DFT results

a-InGaZnO4 (low density, 5.24 g/cc), O atom (bonded to 1 Ga and 2 Zn; 3.48 Å from the defect) at an O vacancy (charge +2; the missing O was bonded to 1 In and 3 Zn; nearest metals In at 2.2 Å, Zn at 2.3 Å, Zn at 2.4 Å, Zn at 2.5 Å and Ga at 3.6 Å); r2SCAN (remark: not checked against measurements; a learned potential made the glass; includes a lasting rearrangement of the glass; without the cell's charged background, about 0.2 eV higher per unit of positive charge; with the core hole its sign may differ); initial-state O 1s binding-energy shift (relative to its element's mean in the defect-free film): -0.12 eV; initial-state O 1s binding-energy shift (relative to the same atom without the defect): -0.17 eV